Computed values

Task: estimate the rev-vdW-DF2 result for crystalline W₂Br₈S₂ (molecular crystal, sp. gr. P21/c, Z(primitive) = 2) (remark: the crystal's vibrations may need more k-points).
Answer: lowest optical phonon frequency at Γ 25 1/cm

Q: What does rev-vdW-DF2 give for crystalline GeI₄ (molecular crystal, space group Pa-3, 8 formula units per primitive cell, hypothetical packing copied from the Si analogue) (remark: the crystal's vibrations may need more k-points)?
A: The lowest optical phonon frequency at Γ is 14 1/cm.